First-principles data

crystal  space group  functional  theoretical minimum vertical gap between the valence and conduction bands [eV]
F12 K1 Li3 Ti2  R-3, rhombohedral  DFT-r2SCAN  5.34
In2 Mo1 O5  Cc, monoclinic  r2SCAN+U  0.61